thorium hexaboride (Pm3̄m), (311) surface, 4.9 Å thin film by DFT (PBEsol) → average DOS within approximately ±0.2 eV of the Fermi level 0.329 states/eV per atom
Sb₄SeTe₅ (C2/m), nanosheet, 2L by rev-vdW-DF2 → ⟨d_NN⟩ 3.021 angstrom, z_max − z_min of the atomic positions 17.55 angstrom, average interlayer spacing 10.13 angstrom